Simulation summary

When HfPtZn4 [P6/mmm] is calculated with MACE-MPA-0 (machine-learned potential), the formation energy from the elements is -0.4 eV/atom.